Calculated properties

| Compound | Symmetry | System | Method | Remark | Result |
|---|---|---|---|---|---|
| Mg₅S₃Te₂ | I4̄m2, no. 119 | - | PBEsol+D3(BJ) | doubtful: it relaxed to a cell whose proportions differ from the given one's by over 8% | calculated electronic band gap 2.35 eV |
| Ag₄Cl₃F | P4/mmm, no. 123 | +1% biaxial strain parallel to (110) | PBE+D3(BJ) | - | calculated direct band gap 2.022 eV |